Calculations on TaNbO4 (#31) (at 5 GPa) with LAK yield a near-Fermi-level density of states (DOS, window half-width ≈ 0.4 eV) of 0.398 states/eV per atom. With r²SCAN+rVV10, we obtain for ZrSnPtSe3Te3 (#8) (+2.4% biaxial strain in the (100) plane) a near-Fermi-level density of states (DOS, window half-width ≈ 0.4 eV) of 0.207 states/eV per atom. Calculations on Ta3HfO8 (I4/mmm) with PBEsol yield a near-Fermi-level density of states (DOS, window half-width ≈ 0.4 eV) of 0.898 states/eV per atom. Calculations on V10NbW (#12) (C2/m order) with r2SCAN yield a near-Fermi-level density of states (DOS, window half-width ≈ 0.4 eV) of 1.451 states/eV per atom. Calculations on HfPd9Sn2 (#123) with HISS yield a near-Fermi-level density of states (DOS, window half-width ≈ 0.4 eV) of 0.168 states/eV per atom. Calculations on Ti4Ru2NiAl9 (#99) with PBEsol yield a near-Fermi-level density of states (DOS, window half-width ≈ 0.4 eV) of 0.693 states/eV per atom, a GH of 68.89 GPa, a VRH Young's modulus of 177.4 GPa, a single-crystal elastic constant C11 of 210.9 GPa, a single-crystal elastic constant C12 of 94.19 GPa and a single-crystal elastic constant C13 of 114.4 GPa. Calculations on NbMoTe4 (#164) (-1% biaxial strain in the (0001) plane) with HSE06 yield a near-Fermi-level density of states (DOS, window half-width ≈ 0.4 eV) of 0.346 states/eV per atom. With r2SCAN, we obtain for bismuth dioxide (#141) a near-Fermi-level density of states (DOS, window half-width ≈ 0.4 eV) of 0.283 states/eV per atom and an E − E_rutile of 29.33 meV atom⁻¹.